DFT results

Task: estimate the GGA-PBEsol result for a Sn-on-P substitution in BaSiP2O8 (C2/m, monoclinic) (1 in 8) (remark: doubtful: the cell isn't fully relaxed).
Answer: substitutional energy 6.98 eV

Q: What does HSE give for a Zn-on-In substitution in Pd5In2Ge (Pbam, orthorhombic) (1 in 8)?
A: The substitutional energy is 0.14 eV.

Task: estimate the r²SCAN result for a S-on-B substitution in CuAl2-type dichromium boride (1 in 8).
Answer: substitutional energy 1.27 eV

Q: What does MACE-MPA-0 (machine-learned potential) give for Ru substituting for Rh in RhIn2 (P4/mmm) (1 in 8)?
A: The substitutional energy is 0.66 eV.

Q: What does r²SCAN give for Cr substituting for B (7-fold site) in alpha-B (R-3m) (1 in 48)?
A: The substitutional energy is 1.65 eV.

Task: estimate the GGA-PBEsol result for Pb substituting for In in CuAu-ordered CuInS2 (P-4m2) (1 in 8).
Answer: substitutional energy 1.27 eV

Task: estimate the GGA-PBEsol result for Al substituting for Si in Mg2Pd3Si (R-3m) (1 in 4).
Answer: substitutional energy 0.20 eV

Q: What does GGA-PBEsol give for a Cu-on-Sn substitution in pyrochlore lanthanum stannate (1 in 8)?
A: The substitutional energy is 5.88 eV.

Task: estimate the rev-vdW-DF2 result for a Cl-on-S substitution (site 4 of 4) in TaW3S8 (Imm2, orthorhombic) (1 in 16) (remark: doubtful: it includes the strain energy of another functional's geometry).
Answer: substitutional energy -0.13 eV

Q: What does r2SCAN+rVV10+SOC give for Sc substituting for Hf (site 1 of 2) in Hf3ZrC4 (P4/mmm) (1 in 12) (remark: doubtful: it includes the strain energy of another functional's geometry)?
A: The substitutional energy is 1.09 eV.

Task: estimate the HSE result for Br substituting for Te (next to 3 Hf) in a sheet of Hf3SnSe6Te2 (1 in 6) (remark: doubtful: it includes the strain energy of another functional's geometry).
Answer: substitutional energy -1.21 eV

Q: What does PET-OMat-S (machine-learned potential) give for a Ta-on-Nb substitution in Ti2NbZn (P4/mmm, tetragonal) (1 in 8)?
A: The substitutional energy is 0.16 eV.

Q: What does SevenNet-l3i5+D3(BJ) (machine-learned potential) give for an As-on-Sb substitution in In3AlP3Sb (Pm, monoclinic) (1 in 4)?
A: The substitutional energy is -0.59 eV.

Q: What does r2SCAN+D3(BJ)-ATM give for Al substituting for Mg in CaMgGa2 (P4/mmm) (1 in 8) (remark: doubtful)?
A: The substitutional energy is 0.38 eV.

Q: What does r2SCAN+rVV10+SOC give for a Pb-on-Sn substitution in Y2SnTe4 (P-1, triclinic) (1 in 5) (remark: doubtful: it includes the strain energy of another functional's geometry)?
A: The substitutional energy is -0.33 eV.

Task: estimate the r2SCAN+SOC result for a Sb-on-Sn substitution in Cu7Sn (Fm-3m, cubic) (1 in 4) (remark: doubtful: it includes the strain energy of another functional's geometry).
Answer: substitutional energy 0.23 eV

Task: estimate the r²SCAN result for a Te-on-S substitution (site 1 of 2) in Sc4S3 (Cmmm, orthorhombic) (1 in 12).
Answer: substitutional energy 2.38 eV

Q: What does HSE give for a Sc-on-vanadium substitution in indium vanadate-III (1 in 6)?
A: The substitutional energy is 3.36 eV.

Task: estimate the BLYP result for a Ca-on-Ba substitution in LiBa2RuO6 (Fm-3m, cubic) (1 in 8) (remark: doubtful: it includes the strain energy of another functional's geometry).
Answer: substitutional energy 0.69 eV

Task: estimate the r2SCAN+D3(BJ)-ATM result for a Cd-on-Al substitution in TiMo5Al2 (P-4m2, tetragonal) (1 in 8) (remark: doubtful: it includes the strain energy of another functional's geometry).
Answer: substitutional energy 2.38 eV

Task: estimate the vdW-DF3-opt1 result for a P-on-Te substitution (next to 3 Sc) in Sc2GeSb2Te7 (P-3m1, trigonal) (1 in 21) (remark: doubtful: it includes the strain energy of another functional's geometry).
Answer: substitutional energy 1.07 eV

Q: What does GGA-PBEsol give for a Na-on-Ca substitution in BaCaIr2N2 (P-4m2, tetragonal) (1 in 4) (remark: doubtful)?
A: The substitutional energy is 2.57 eV.

Task: estimate the GGA-PBEsol result for a Sb-on-Ge substitution (site 1 of 3) in Ge5Te6 (C2/m, monoclinic) (1 in 15).
Answer: substitutional energy -0.12 eV

Q: What does GGA-PBEsol give for Lu substituting for Ta in M-type GdTaO4 (C2/c) (1 in 4)?
A: The substitutional energy is 3.84 eV.